DFT results

| Crystal | Case | Functional | Remark | Molecular adsorption energy (negative if bound) [eV] |
|---|---|---|---|---|
| dried amorphous SiO2 surface exposing strained Si sites (free OH density 1.4 nm⁻²) | aniline adsorbed, surface cell area 1.45 nm² | optB88-vdW//r²SCAN+rVV10 | not checked against measurements; one patch of a glass that a learned potential made; the slab has a lower form | -1.87 |